Computed values

r2SCAN run on ordered Be3Cd0.5Hg0.5S4 (F-43m, cubic) finished: theoretical bandgap = 2.9 eV
HSE12 run on InLaPo2 (Amm2, orthorhombic) finished: theoretical maximum bandgap in the neighbourhood of the Fermi energy = 0.469 eV, theoretical electronic gap between occupied and empty levels = 0.469 eV